crystal; symmetry; case; method; remark; result
orthorhombic CdHg₂S₃; No. 44; -; PET-OMat-S (machine-learned potential); -; mean atomic volume 26.7 Å³ per atom
monoclinic calcium pyrotantalate (Ca₂Ta₂O₇); No. 12; Ta-site Mo, on 1 of 6 sublattice sites; r²SCAN; -; ΔE_sub 3.65 eV
hexagonal titanium monoselenide (TiSe); No. 187; (11-20) facet, 6.7 Å slab; r2SCAN+SOC; -; conduction band minimum below the vacuum level 3.84 eV
orthorhombic Mg₅Pt₆Ni; No. 71; neutral antisite Ni on the Mg sublattice (site 1 of 3), 36-site supercell; r²SCAN; -; "mean outward relaxation of the nearest neighbours around the defect -0.039 Å; greatest distance moved by any host atom 0.066 Å"
rhombohedral La₂ZnCrO₆; No. 148; -; GGA-PBEsol; -; net spin moment 0.20 μB per atom
MgPtAl5; P4/mmm; neutral Al vacancy (12-fold site), 28-atom cell, from the pure elements; HSE; doubtful: it includes the strain energy of another functional's geometry; defect formation energy 1.56 eV
orthorhombic Ba₃Ga₂Ge₂; No. 71; -; r²SCAN; -; electronic DOS in a window of about ±0.2 eV centered on the Fermi energy 0.335 states/eV per atom
cubic TiRhCu₄; No. 216; Ti-site Nb, on 1 of 4 sublattice sites; optB88-vdW; -; electronic DOS in a window of about ±0.4 eV centered on the Fermi energy 0.572 states/eV per atom
rhombohedral Al₈C₃N₄; No. 166; Al-site In (next to 1 N), on 1 of 24 sublattice sites; r²SCAN; -; "a 3.225 Å; lattice constant c 55.89 Å; mean distance between the dopant and the closest atom 2.035 Å; change in average atomic volume 1.657 %"
Sb3AsTe3; C2/m; neutral Te vacancy (site 2 of 3), 42-atom cell, from the pure elements; rVV10; -; defect formation energy 1.38 eV
tetragonal Hf₅Zn₃; No. 123; (110) facet, 6.8 Å slab; r²SCAN; -; calculated energy gap 0.00 eV
tetragonal Zr₂BiO₂; No. 139; -; rSCAN; -; electronic DOS in a window of about ±0.4 eV centered on the Fermi energy 0.296 states/eV per atom
hexagonal InGaO₃; No. 194; Ga-site As, on 1 of 6 sublattice sites; GGA-PBEsol; -; ΔE_sub 3.13 eV
triclinic MgGaAlSeS₂Te; No. 1; -; HSE; -; mean atomic volume 25.5 Å³ per atom
rhombohedral Pd₃Au₂In₂Sn; No. 160; (11-20) facet, 6.6 Å slab; GAM; doubtful: it includes the strain energy of another functional's geometry; γ_surf 0.60 J/m2
Zr2NiAsP; P63/mmc; (11-20) surface, 7.6 Å film; r2SCAN+rVV10; -; calculated energy gap 0.00 eV